First-principles data

SiO2-capped Si0.75Ge0.25(001) pseudomorphically strained to silicon, Si atom (bonded to 3 O at 1.61 to 1.64 Å and 1 Si at 2.41 Å; 1.2 Å from the defect's centre; 3.3 Å into the amorphous SiO2 from the interface) at an O vacancy (charge 0; 2.7 Å into the amorphous SiO2 from the interface) in a stack; PBEsol ΔSCF on HSE06 geometries (remark: atoms' shifts narrowly missed their lab check; one small model of the interface; the alloy is an ordered stand-in; the frozen core made Si's shifts 12% too large in test molecules); core-level Si 2p binding-energy shift (relative to the same atom without the defect) -0.69 eV; initial-state part of the Si 2p shift (relative to the same atom without the defect) -0.13 eV; final-state (screening) part of the Si 2p shift (relative to the same atom without the defect) -0.56 eV
clean TiN(100), reaction [C5H7O2]* + Ru(tmm)(CO)3 → [C5H7O2]Ru(tmm)(CO)2* + CO (Ru(tmm)(CO)3 = tricarbonyl(trimethylenemethane)ruthenium) at a full inhibitor layer of acetylacetone (enol) (bound by Hacac → C5H7O2* + ½ H2; 3.4 per nm²), 1.78 nm² surface unit cell; rev-vdW-DF2//r2SCAN+rVV10 (remark: not checked against measurements; from a constrained structure, not a true saddle; its electronic state is in doubt); activation barrier (from the adsorbed state) 5.37 eV
aqueous SiH(GeH3)(OH)-GeH3 + OH⁻ reaction (Si–Ge cleavage, SiGe cluster model), extra explicit waters: 3, etchant: 1 M, mechanism: associative; ωB97M-V/C-PCM//B3LYP-D4 (remark: this method missed its lab check; ωB97M-V's barriers for Ge and SiGe are far above those from measured etch rates); Gibbs energy barrier at 25 °C (largest rise from the reactants or any minimum reached first) 49.3 kJ/mol; log10 of the Eyring rate per bond in s⁻¹ (25 °C, 1 mol/L of etchant) 4.2
amorphous In-Ga-Zn oxide (In:Ga:Zn = 3:1:2), O atom (bonded to 2 In and 2 Zn; 3.04 Å from the defect) at an O vacancy (charge 0; the missing O was bonded to 3 In and 1 Zn; nearest metals Zn at 1.5 Å, In at 2.0 Å, In at 2.4 Å, In at 2.7 Å and In at 3.4 Å); r2SCAN meta-GGA (remark: not checked against measurements; a learned potential made the glass; includes a lasting rearrangement of the glass; with the core hole its sign may differ); initial-state O 1s binding-energy shift (relative to its element's mean in the defect-free film) 0.42 eV; initial-state O 1s binding-energy shift (relative to the same atom without the defect) 0.32 eV
amorphous multicomponent oxide with In, Ga and Zn cations in a mole ratio of 4:1:1, O atom (bonded to 2 In, 1 Ga and 1 Zn; 2.70 Å from the defect) at interstitial H (charge +1; as a hydroxyl; nearest metals Zn at 2.4 Å, In at 2.5 Å, In at 2.6 Å, In at 2.7 Å and In at 2.7 Å); HSE06 on r2SCAN geometries (remark: such values missed their lab check; a learned potential made the glass); quadrupole coupling C_Q of ¹⁷O -2.37 MHz
amorphous phase of InGaZnO4 (3 K/ps quench), O atom (bonded to 1 Ga and 2 Zn at 1.79 to 1.95 Å), defect-free, melt-quenched sample 4; HSE06 on r2SCAN geometries (remark: such values missed their lab check; a learned potential made the glass); quadrupole coupling C_Q of ¹⁷O 3.55 MHz
gas-phase reaction AlH2(CH3) → Al(CH3) + H2; r2SCAN+rVV10//PBE0-D3(BJ) (remark: the same calculation in ωB97M-V missed its lab check); reaction enthalpy at 298 K 129.4 kJ/mol
C (space group Fd-3m), recoiling C atom, bonded to 4 C, 184-atom cell at 0 K, kicked along [-0.04 -0.73 1], 35° from pointing at a bonded neighbour, on a line that passes 0.4 Å from the C atom 2.5 Å ahead; r2SCAN molecular dynamics; greatest kinetic energy of any other atom (after a recoil of 11.9 eV) 2.0 eV; greatest kinetic energy of any other atom (after a recoil of 17.2 eV) 2.8 eV; greatest kinetic energy of any other atom (after a recoil of 20.6 eV) 3.3 eV; greatest kinetic energy of any other atom (after a recoil of 24.8 eV) 3.8 eV; greatest kinetic energy of any other atom (after a recoil of 27.1 eV) 4.1 eV; greatest kinetic energy of any other atom (after a recoil of 29.7 eV) 4.3 eV
ALD surface step H2* + Cl* → HCl* + H* on Ru(0001) with 6.9 nm⁻² of preadsorbed Cl, 1.02 nm² surface supercell; r2SCAN+rVV10//rev-vdW-DF2 (remark: the same calculation in rev-vdW-DF2 missed its lab check on clean surfaces' barriers); activation barrier from the separately adsorbed reactants 1.03 eV
gas-phase reaction La(SiH3)3 → La(SiH3)2 + SiH3; PBE0-D3(BJ); La-Si distance to the leaving ligand in the reactant 3.023 Å; total Wiberg-Mayer bond order to the leaving ligand 0.89; relaxed force constant of the bond that breaks 75 N/m; Bader charge on the leaving ligand in the reactant -0.58 e; electronic dissociation energy to unrelaxed fragments 246 kJ/mol
the aqueous cleavage of the Si-Si bond of Si(SiH3)F2-SiH3 (a cluster model of silicon) by OH⁻ with N(CH3)4⁺, 3 further explicit waters, etchant at 1 mol/L, its parts already together, associative path; PBE0-D3(BJ)/SMD//B3LYP-D4 (remark: this method missed its lab check); Gibbs energy barrier at 25 °C (largest rise from the reactants or any minimum reached first) 42.1 kJ/mol; log10 of the Eyring rate per bond in s⁻¹ (25 °C, 1 mol/L of preassociated etchant) 5.4
fragmentation of gaseous Pd(OH)2 into Pd(OH) and OH⁻ upon electron capture; B2GP-PLYP-D3(BJ)//ωB97X-D3(BJ) (remark: not checked against measurements); thermochemical threshold energy at 0 K 0.69 eV